First-principles data

[PBEsol] calcium palladium nitride Ca₄Pd₂N in No. 139, (100) facet, film thickness 11.7 Å: E_surf = 0.66 J m⁻²
[PET-OMat-S (machine-learned potential)] Au-In compound AuIn₂ in No. 225, Hg on the Au site, 1 out of 8: ΔE_sub = 1.03 eV